First-principles data

r2SCAN run on ZrTi₂GeO₈ [Cm], at p = 10 GPa finished: cell volume per atom = 11.4 Å³ per atom
PBEsol run on Cr₂Ir intermetallic [Fd-3m], +1% equibiaxial strain in (001) finished: cell volume per atom = 12.1 Å³ per atom